Q: What does RS-DDH give for SrPbS2O8 (P-3m1)?
A: The computed bandgap is 7.14 eV.